With PET-OMat-S (machine-learned potential), we obtain for the (100) surface plane of SiSn [Pmm2] (14.9 Å film, hydrogen-capped) a surface energy referenced to the bulk and molecular H₂ of 0.128 J m⁻².
Calculations on the (0001) surface plane of lonsdaleite-type Sn (15.2 Å film, hydrogen-capped) with PET-OMAD-S (machine-learned potential) yield a surface energy referenced to the bulk and molecular H₂ of 0.412 J m⁻².
Calculations on the (11-20) surface of Sn2GeSi [R3m] (8.4 Å film, hydrogen-capped) with DFT-LDA yield a surface energy referenced to the bulk and molecular H₂ of 0.105 J m⁻².
Calculations on the (112̄0) surface plane of Ge₃Si [P3m1] (7.9 Å film, hydrogen-capped) with DFT (PBE) (remark: doubtful: it includes the strain energy of another functional's geometry) yield a surface energy referenced to the bulk and molecular H₂ of 0.296 J m⁻².
Calculations on the (100) surface plane of SnGe [Pmna] (4.3 Å film, hydrogen-capped) with r2SCAN meta-GGA yield a surface energy referenced to the bulk and molecular H₂ of 0.352 J m⁻².
Calculations on the (001) surface plane of Si (5.5 Å film, hydrogen-capped) with SevenNet-l3i5 (machine-learned potential) yield a surface energy referenced to the bulk and molecular H₂ of 0.453 J m⁻².
Calculations on the (112̄0) surface plane of hexagonal-diamond Ge [P6₃/mmc] (12.0 Å film, hydrogen-capped) with DFT (PBEsol) yield a surface energy referenced to the bulk and molecular H₂ of 0.381 J m⁻².
Calculations on the (010) surface plane of SnSi₂Ge₃ [Imm2] (18.0 Å film, hydrogen-capped) with SCAN (remark: doubtful: it includes the strain energy of another functional's geometry) yield a surface energy referenced to the bulk and molecular H₂ of 0.256 J m⁻².
With WC, we obtain for the (100) surface plane of GeSi₅ [I4̄m2] (7.7 Å film, hydrogen-capped) (remark: doubtful: it includes the strain energy of another functional's geometry) a surface energy referenced to the bulk and molecular H₂ of 0.198 J m⁻².
Calculations on the (10-10) surface of wurtzite SiGe [P63mc] (16.9 Å film, hydrogen-capped) with PET-MAD-S 1.6 (machine-learned potential) yield a surface energy referenced to the bulk and molecular H₂ of 0.277 J m⁻².
With r2SCAN meta-GGA, we obtain for the (110) surface plane of zincblende SiC (10.8 Å film, hydrogen-capped) (remark: doubtful: it includes the strain energy of another functional's geometry) a surface energy referenced to the bulk and molecular H₂ of -0.031 J m⁻².
Calculations on the (110) surface plane of C [Fd3̄m] (6.3 Å film, hydrogen-capped) with DFT (PBEsol) (remark: doubtful: it includes the strain energy of another functional's geometry) yield a surface energy referenced to the bulk and molecular H₂ of -0.835 J m⁻².